{"compound": "Ba-doped antipolar orthorhombic Pbca Hf₀.₅Zr₀.₅O₂ with 3.12% Ba on the cation sites and 1.56% charge-compensating O vacancies on the O sites", "system": "clamped to the polar phase's (001) plane at -1% biaxial strain, in its own lowest orientation, one quasi-random Zr16Hf15BaO63 cell", "method": "HSE06 on r2SCAN+rVV10 geometries", "remark": "not checked against measurements", "relative energy with respect to the ferroelectric Pca2_1 film [meV per formula unit]": -18.6}
{"compound": "Zn-doped monoclinic Hf₀.₅Zr₀.₅O₂ (P21/c) with Zn on 3.12% of cation sites and charge-compensating vacancies on 1.56% of O sites", "system": "clamped to the polar phase's (111) plane at +2% biaxial strain, in its own lowest orientation, one quasi-random Zr16Hf15ZnO63 cell", "method": "HSE06 on r2SCAN+rVV10 geometries", "remark": "not checked against measurements", "relative energy with respect to the ferroelectric Pca2_1 film [meV per formula unit]": -8.5}
{"compound": "Lu-doped monoclinic Hf₀.₅Zr₀.₅O₂ (P21/c) with Lu on 6.25% of cation sites and charge-compensating vacancies on 1.56% of O sites", "system": "clamped to the polar phase's (111) plane at +2% biaxial strain, in its own lowest orientation, one quasi-random Hf15Zr15Lu2O63 cell", "method": "r2SCAN", "remark": "not checked against measurements", "relative energy with respect to the ferroelectric Pca2_1 film [meV per formula unit]": -10.2}
{"compound": "antipolar orthorhombic (Pbca) Hf0.5Zr0.5O2", "system": "clamped to the polar phase's (011) plane at +1% biaxial strain, in its own lowest orientation, one quasi-random Hf16Zr16O64 cell", "method": "r2SCAN+rVV10", "remark": "not checked against measurements", "relative energy with respect to the ferroelectric Pca2_1 film [meV per formula unit]": -11.7}
{"compound": "La-substituted polar orthorhombic HfO₂ with La on 6.25% of cation sites and 1.56% of the O sites vacant to compensate it", "system": "clamped to the polar phase's (001) plane at +1% biaxial strain, in its own lowest orientation, one quasi-random Hf30La2O63 cell", "method": "HSE06 on r2SCAN+rVV10 geometries", "remark": "not checked against measurements", "relative energy with respect to the ferroelectric Pca2_1 film [meV per formula unit]": -2.0}
{"compound": "polar orthorhombic (Pca21) HfO2 with N on 3.12% of the anion sites and compensating vacancies on 1.56% of the O sites", "system": "clamped to the polar phase's (001) plane at 0% biaxial strain, in its own lowest orientation, Hf32O61N2 cell", "method": "r2SCAN", "remark": "not checked against measurements", "relative energy with respect to the ferroelectric Pca2_1 film [meV per formula unit]": 0.0}
{"compound": "antipolar orthorhombic (Pbca) Hf0.5Zr0.5O2 with Y on 6.25% of the cation sites and Ta on 6.25% of the cation sites", "system": "clamped to the polar phase's (001) plane at +2% biaxial strain, in its own lowest orientation, one quasi-random Hf14Zr14Y2Ta2O64 cell", "method": "r2SCAN+rVV10", "remark": "not checked against measurements", "relative energy with respect to the ferroelectric Pca2_1 film [meV per formula unit]": -21.3}
{"compound": "Gd-substituted polar orthorhombic HfO₂ with Gd on 6.25% of cation sites and 1.56% of the O sites vacant to compensate it", "system": "clamped to the polar phase's (111) plane at +2% biaxial strain, in its own lowest orientation, one quasi-random Hf30Gd2O63 cell", "method": "HSE06 on r2SCAN+rVV10 geometries", "remark": "not checked against measurements", "relative energy with respect to the ferroelectric Pca2_1 film [meV per formula unit]": 0.0}
{"compound": "ZrO₂ in the polar orthorhombic Pca2_1 phase", "system": "clamped to the polar phase's (101) plane at +3% biaxial strain, in its own lowest orientation", "method": "PBEsol", "remark": "not checked against measurements", "relative energy with respect to the ferroelectric Pca2_1 film [meV per formula unit]": 0.0}
{"compound": "Y-doped monoclinic HfO₂ (P21/c) with Y on 6.25% of cation sites and charge-compensating vacancies on 1.56% of O sites", "system": "clamped to the polar phase's (001) plane at -3% biaxial strain, in its own lowest orientation, one quasi-random Hf30Y2O63 cell", "method": "PBEsol", "remark": "not checked against measurements", "relative energy with respect to the ferroelectric Pca2_1 film [meV per formula unit]": -36.8}
{"compound": "Sc-substituted polar orthorhombic HfO₂ with Sc on 6.25% of cation sites and 1.56% of the O sites vacant to compensate it", "system": "clamped to the polar phase's (001) plane at 0% biaxial strain, in its own lowest orientation, one quasi-random Hf30Sc2O63 cell", "method": "r2SCAN+rVV10", "remark": "not checked against measurements", "relative energy with respect to the ferroelectric Pca2_1 film [meV per formula unit]": 0.0}
{"compound": "ZrO₂:Ti (Pca2₁, Ti on 12.5% of cation sites)", "system": "clamped to the polar phase's (001) plane at 0% biaxial strain, in its own lowest orientation, one quasi-random Zr28Ti4O64 cell", "method": "PBEsol", "remark": "not checked against measurements", "relative energy with respect to the ferroelectric Pca2_1 film [meV per formula unit]": 0.0}